Calculated properties

Task: estimate the r2SCAN meta-GGA result for LaThPb6 [P4/mmm].
Answer: root-mean-square Fermi velocity 7.56 10⁵ m/s, plasma frequency along a 5.82 eV, plasma frequency along b 5.82 eV and plasma frequency along c 5.59 eV

Q: What does r2SCAN meta-GGA give for Ti$_3$B$_4$ [Immm]?
A: The root-mean-square Fermi velocity is 4.49 10⁵ m/s, the plasma frequency along a is 5.16 eV, the plasma frequency along b is 3.43 eV and the plasma frequency along c is 3.19 eV.

Q: What does r2SCAN meta-GGA give for A15 Ti$_3$Sb?
A: The root-mean-square Fermi velocity is 3.18 10⁵ m/s, the plasma frequency along a is 2.90 eV, the plasma frequency along b is 2.90 eV and the plasma frequency along c is 2.90 eV.

Q: What does r2SCAN meta-GGA give for HfTaC$_2$ [R$\bar{3}$m]?
A: The root-mean-square Fermi velocity is 8.30 10⁵ m/s, the plasma frequency along a is 6.30 eV, the plasma frequency along b is 6.30 eV and the plasma frequency along c is 6.67 eV.

Task: estimate the r2SCAN meta-GGA result for Mo$_2$CoB$_2$ [Immm].
Answer: root-mean-square Fermi velocity 3.55 10⁵ m/s, plasma frequency along a 4.06 eV, plasma frequency along b 4.69 eV and plasma frequency along c 3.67 eV

Task: estimate the r2SCAN meta-GGA result for BaMg$_4$Pd [Pmma].
Answer: root-mean-square Fermi velocity 5.53 10⁵ m/s, plasma frequency along a 4.49 eV, plasma frequency along b 4.52 eV and plasma frequency along c 2.94 eV

Q: What does r2SCAN meta-GGA give for Zr$_3$B$_4$ [Immm]?
A: The root-mean-square Fermi velocity is 4.59 10⁵ m/s, the plasma frequency along a is 5.47 eV, the plasma frequency along b is 3.86 eV and the plasma frequency along c is 3.20 eV.

Q: What does r2SCAN meta-GGA give for B31 nickel monosilicide?
A: The root-mean-square Fermi velocity is 7.44 10⁵ m/s, the plasma frequency along a is 5.71 eV, the plasma frequency along b is 5.49 eV and the plasma frequency along c is 5.06 eV.

Q: What does r2SCAN meta-GGA give for BaCuP [P6$_3$/mmc]?
A: The root-mean-square Fermi velocity is 4.14 10⁵ m/s, the plasma frequency along a is 1.60 eV, the plasma frequency along b is 1.60 eV and the plasma frequency along c is 1.00 eV.

Task: estimate the r2SCAN meta-GGA result for TaPt [P4/mmm].
Answer: root-mean-square Fermi velocity 7.31 10⁵ m/s, plasma frequency along a 6.74 eV, plasma frequency along b 6.74 eV and plasma frequency along c 6.23 eV

Task: estimate the r2SCAN meta-GGA result for WSi [P4/nmm].
Answer: root-mean-square Fermi velocity 5.91 10⁵ m/s, plasma frequency along a 3.44 eV, plasma frequency along b 3.44 eV and plasma frequency along c 3.39 eV

Q: What does r2SCAN meta-GGA give for ScNiCu [Pnma]?
A: The root-mean-square Fermi velocity is 3.94 10⁵ m/s, the plasma frequency along a is 3.91 eV, the plasma frequency along b is 4.76 eV and the plasma frequency along c is 3.11 eV.